DFT results

formula; space group; theory; result
Y₃In₅O₁₂; Ia3̄d; GW (G0W0@r2SCAN); calculated bandgap energy 3.9 eV
Mn3Co; Cmcm; r²SCAN; r2SCAN saturation magnetization μ_0M_s 1.01 T
A15 V₃Pd; -; r²SCAN; compression modulus 181 GPa
GeSeS; P2₁/c; r²SCAN; "modulus of rigidity 7 GPa; modulus of elasticity in tension 18 GPa"
NdCoSi₃; I4mm; r²SCAN; E_form -0.6 eV per atom
Sc3RhAl3Si2; P-62m; r²SCAN; compression modulus 118 GPa
InTeSe; P21/c; r2SCAN+rVV10; "modulus of rigidity 13 GPa; modulus of elasticity in tension 33 GPa"
C₇H₄OClF(111) slab; P2₁/c; r2SCAN+rVV10; surface energy per unit area 0.2 J/m²
SrAuP; P6₃/mmc; r2SCAN+rVV10; magnetic moment per atom 0.0 μB/atom
Fe₂AuGaTe₄(101) slab; I4̄2m; r2SCAN+rVV10; surface energy per unit area 0.4 J/m²
SiF₄; I4̄3m; AFQMC on cohesion (with the RPA's size correction); "AFQMC atomization energy per atom 5.05 eV per atom; fraction of the cohesive energy due to electron correlation 26.5 %"
L21 Fe₂TiGa; -; r²SCAN; E_form -0.2 eV per atom